DFT results

Formula & Space group & System & Theory & Remark & Result \\
\hline
Si & - & Si self-interstitial, charge state 0 & r2SCAN & such values missed their lab check; one k-point can split like atoms by about 0.3 eV; the frozen core may make Si's shifts 10 to 20% too large & initial-state Si 2p binding-energy shift from the perfect crystal (mean over 4 atoms 4.4 Å from the defect's centre) 0.06 eV \\
beta-Si3N4 & P63/m & C on N's site next to Ge on Si's site, charge -1, on the N site with 3 Si at 1.73 to 1.74 Å & r2SCAN & such values missed their lab check; the frozen core may make Si's shifts 10 to 20% too large & initial-state Si 2p binding-energy shift from the perfect crystal (one atom 2.2 Å from the defect's centre) -1.40 eV; initial-state Si 2p binding-energy shift from the perfect crystal (one atom 2.3 Å from the defect's centre) -1.38 eV; initial-state Si 2p binding-energy shift from the perfect crystal (one atom 3.2 Å from the defect's centre) -0.53 eV; initial-state Si 2p binding-energy shift from the perfect crystal (one atom 3.3 Å from the defect's centre) -0.40 eV; initial-state Si 2p binding-energy shift from the perfect crystal (one atom 3.8 Å from the defect's centre) -0.54 eV \\
4H-CSi & - & P-for-C substitution complexed with O in an interstitial position, 4H phase, q = -1, C lattice site with 4 C–Si distances of 1.89 Å & r2SCAN & such values missed their lab check; the frozen core may make Si's shifts 10 to 20% too large & initial-state Si 2p binding-energy shift from the perfect crystal (one atom 0.3 Å from the defect's centre) -0.75 eV; initial-state Si 2p binding-energy shift from the perfect crystal (mean over 2 atoms 3.0 Å from the defect's centre) -0.55 eV; initial-state Si 2p binding-energy shift from the perfect crystal (one atom 3.1 Å from the defect's centre) -0.39 eV; initial-state Si 2p binding-energy shift from the perfect crystal (mean over 3 atoms 3.3 Å from the defect's centre) -0.22 eV; initial-state Si 2p binding-energy shift from the perfect crystal (one atom 4.3 Å from the defect's centre) -0.39 eV; initial-state Si 2p binding-energy shift from the perfect crystal (one atom 5.3 Å from the defect's centre) -0.69 eV \\
alpha-quartz O$_{2}$Si & - & S-for-O substitution complexed with a Sn-for-Si substitution, charge state 0 & r2SCAN & such values missed their lab check & initial-state Si 2p binding-energy shift from the perfect crystal (one atom 3.3 Å from the defect's centre) -0.21 eV; initial-state O 1s binding-energy shift from the perfect crystal (one atom 3.4 Å from the defect's centre) 0.16 eV; initial-state Si 2p binding-energy shift from the perfect crystal (one atom 3.5 Å from the defect's centre) -0.27 eV; initial-state O 1s binding-energy shift from the perfect crystal (one atom 3.6 Å from the defect's centre) 0.15 eV; initial-state O 1s binding-energy shift from the perfect crystal (one atom 3.7 Å from the defect's centre, the lower in value of 2 sorts there) -0.10 eV; initial-state O 1s binding-energy shift from the perfect crystal (mean over 2 atoms 3.7 Å from the defect's centre, the higher in value of 2 sorts there) 0.02 eV \\